zinc-blende GeSi [F-43m, No. 216], N interstitial, ordered host, 1×10²⁰ defects per cm³ in charge state -1, at 300 K, within the RTA, excluding free-carrier scattering; PBEsol (partly with r2SCAN force constants) + T-matrix and Boltzmann transport (remark: the same calculation in r2SCAN missed its lab check on dopants that give free carriers; from a small supercell, whose images affect the defect strongly; the real, disordered material conducts heat much less well); phonon frequency (below which 50% of the heat is carried) 1.2 THz; phonon mean free path (below which 50% of the heat is carried) 870 nm
zinc-blende InP, substitutional Fe on the In site, within the relaxation time approximation at 300 K, 1 × 10^20 defects per cm^3, each with charge -1 and 4 unpaired electrons, no scattering by free carriers; r2SCAN + T-matrix and Boltzmann transport (remark: this method missed its lab check on dopants that give free carriers; the defect's scattering is probably a little low; leaves out scattering by the defect's spin or reorientation); phonon frequency (below which 50% of the heat is carried) 1.3 THz; phonon mean free path (below which 50% of the heat is carried) 550 nm
zinc-blende BP [F-43m, No. 216], Cr interstitial, BTE-RTA at 300 K, neutral defect density of 1e20 cm^-3; r2SCAN + T-matrix and Boltzmann transport (remark: this method missed its lab check); phonon frequency (below which 50% of the heat is carried) 3.3 THz; phonon mean free path (below which 50% of the heat is carried) 830 nm
diamond (C), substitutional Zr, BTE-RTA at 300 K, neutral defect density of 1e20 cm^-3; PBEsol (partly with r2SCAN force constants) + T-matrix and Boltzmann transport (remark: the same calculation in r2SCAN missed its lab check; from a small supercell, whose images affect the defect strongly); phonon frequency (below which 50% of the heat is carried) 10 THz; phonon mean free path (below which 50% of the heat is carried) 150 nm
wurtzite AlN, substitutional Ce on the Al site, defects of charge +1 at 1×10²⁰ cm⁻³, 300 K, single-mode relaxation time approximation, no scattering by free electrons or holes; r2SCAN + T-matrix and Boltzmann transport (remark: this method missed its lab check on dopants that give free carriers; the defect's scattering is probably a little low); phonon frequency (below which 50% of the heat is carried) 6.9 THz; phonon mean free path (below which 50% of the heat is carried) 53 nm
rutile GeO2 [P42/mnm, No. 136], RTA, 300 K; HSE06 (partly with r2SCAN force constants) + Boltzmann transport (3- and 4-phonon and isotope scattering); phonon frequency (below which 10% of the heat is carried) 1.1 THz; phonon frequency (below which 50% of the heat is carried) 4.1 THz; phonon frequency (below which 90% of the heat is carried) 9.9 THz
4H-SiC, P interstitial, 4H host, 1×10²⁰ defects per cm³ in charge state +1, single-mode RTA at 300 K, scattering by free electrons and holes omitted; PBEsol (partly with r2SCAN force constants) + T-matrix and Boltzmann transport (remark: the same calculation in r2SCAN missed its lab check on dopants that give free carriers; the defect's scattering is probably a little low; from a small supercell, whose images affect the defect strongly); phonon frequency (below which 50% of the heat is carried) 2.3 THz; phonon mean free path (below which 50% of the heat is carried) 1800 nm
B3 AlAs, substitutional Cl on the As site, defects of charge +2 at 1×10²⁰ cm⁻³, 300 K, single-mode relaxation time approximation, no scattering by free electrons or holes; r2SCAN + T-matrix and Boltzmann transport (remark: this method missed its lab check on dopants that give free carriers; the defect's scattering is probably a little low; rough, as an atom is too loosely held to be harmonic); phonon frequency (below which 50% of the heat is carried) 2.7 THz; phonon mean free path (below which 50% of the heat is carried) 61 nm